First-principles data

At the r²SCAN level, Y2Ni3PdSi4 (P-4m2, no. 115) shows an unscreened Drude plasma energy of 4.94 eV, a minimum unscreened ħω_p over polarizations of 4.18 eV, a lowest plasmon frequency of 17.38 eV, a Q_LSP (−ε′/ε″) at 633 nm of 0.14, a percentage of solar radiation absorbed by an opaque slab of 43 % and a luminous transmittance T_lum for a 10 nm thin film of 35 %.
At the r²SCAN level, MgGaSn2 (P4/mmm) shows an unscreened Drude plasma energy of 9.29 eV, a minimum unscreened ħω_p over polarizations of 8.46 eV, a lowest plasmon frequency of 13.20 eV, a Q_LSP (−ε′/ε″) at 633 nm of 1.8, a percentage of solar radiation absorbed by an opaque slab of 13 % and a luminous transmittance T_lum for a 10 nm thin film of 14 %.
At the r²SCAN level, RhInSn (I4/mmm) shows an unscreened Drude plasma energy of 5.20 eV, a minimum unscreened ħω_p over polarizations of 4.15 eV, a lowest plasmon frequency of 13.11 eV, a percentage of solar radiation absorbed by an opaque slab of 44 %, a luminous transmittance T_lum for a 10 nm thin film of 31 % and a width of the energy range where the principal components of Re ε differ in sign of 0.00 eV.
According to r²SCAN, Ca3Ni6PdB2 (R-3m, no. 166) has an unscreened Drude plasma energy of 2.63 eV, a minimum unscreened ħω_p over polarizations of 2.15 eV, a lowest plasmon frequency of 9.35 eV, a Q_LSP (−ε′/ε″) at 633 nm of 0.25, a percentage of solar radiation absorbed by an opaque slab of 41 % and a luminous transmittance T_lum for a 10 nm thin film of 29 %.
According to r²SCAN+U, Pa2NpO6 (P-3m1, no. 164) has an unscreened Drude plasma energy of 1.24 eV, a lowest plasmon frequency of 12.55 eV, a percentage of solar radiation absorbed by an opaque slab of 83 %, a luminous transmittance T_lum for a 10 nm thin film of 86 % and a mean imaginary part of the interband dielectric function from 800 to 2500 nm of 4.2.
At the r²SCAN+rVV10 level, SrAgBi2 (P4/nmm, no. 129) shows an unscreened Drude plasma energy of 4.40 eV, a minimum unscreened ħω_p over polarizations of 2.95 eV, a lowest plasmon frequency of 2.30 eV, a transparency window width above the plasmon energy of 0.00 eV, a Q_LSP (−ε′/ε″) at 633 nm of 1.3 and a percentage of solar radiation absorbed by an opaque slab of 36 %.
According to r²SCAN+rVV10, La3AsS2 (Immm, no. 71) has an unscreened Drude plasma energy of 4.79 eV, a minimum unscreened ħω_p over polarizations of 4.64 eV, a lowest plasmon frequency of 1.74 eV, a transparency window width above the plasmon energy of 0.09 eV, a percentage of solar radiation absorbed by an opaque slab of 51 % and a luminous transmittance T_lum for a 10 nm thin film of 74 %.
According to r²SCAN, Sc3WC3 (Cmcm, no. 63) has an unscreened Drude plasma energy of 2.61 eV, a minimum unscreened ħω_p over polarizations of 1.78 eV, a lowest plasmon frequency of 10.44 eV, a percentage of solar radiation absorbed by an opaque slab of 56 %, a luminous transmittance T_lum for a 10 nm thin film of 37 % and a width of the energy range where the principal components of Re ε differ in sign of 0.00 eV.
According to r²SCAN, BaNiCuAl5 (Imm2, no. 44) has an unscreened Drude plasma energy of 4.83 eV, a minimum unscreened ħω_p over polarizations of 4.29 eV, a lowest plasmon frequency of 12.61 eV, a percentage of solar radiation absorbed by an opaque slab of 41 %, a luminous transmittance T_lum for a 10 nm thin film of 19 % and a width of the energy range where the principal components of Re ε differ in sign of 0.00 eV.
At the r²SCAN level, Cu9GaAl2 (P4/mmm) shows an unscreened Drude plasma energy of 8.52 eV, a minimum unscreened ħω_p over polarizations of 8.47 eV, a lowest plasmon frequency of 16.62 eV, a Q_LSP (−ε′/ε″) at 633 nm of 1.8, a percentage of solar radiation absorbed by an opaque slab of 22 % and a luminous transmittance T_lum for a 10 nm thin film of 44 %.
According to r²SCAN, FeNiP (P4/nmm, no. 129) has an unscreened Drude plasma energy of 3.00 eV, a minimum unscreened ħω_p over polarizations of 2.31 eV, a lowest plasmon frequency of 20.36 eV, a percentage of solar radiation absorbed by an opaque slab of 46 %, a luminous transmittance T_lum for a 10 nm thin film of 23 % and a width of the energy range where the principal components of Re ε differ in sign of 0.00 eV.
At the r²SCAN+rVV10 level, TaMo2Se6 (C2/m, no. 12) shows an unscreened Drude plasma energy of 1.52 eV, a minimum unscreened ħω_p over polarizations of 0.45 eV, a lowest plasmon frequency of 21.07 eV, a percentage of solar radiation absorbed by an opaque slab of 61 %, a luminous transmittance T_lum for a 10 nm thin film of 42 % and a width of the energy range where the principal components of Re ε differ in sign of 0.00 eV.